DFT results

| formula | symmetry | functional | low-frequency dielectric constant |
|---|---|---|---|
| Al2Na2S3Se | C2, no. 5 | DFT (PBEsol) | 8.1 |